First-principles data

Formula  Symmetry  Case  Method  Remark  Result
SnPb3C2Ge2  Pmm2  -0.8% biaxial strain in the (001) plane  HSE06  -  calculated band gap 0.0 eV
RbLiBr<sub>2</sub> (rubidium lithium bromide)  Immm  under 3 GPa  r2SCAN+D3(BJ)-ATM  without LO-TO splitting  ω<sub>max</sub>(Γ) 433 cm-1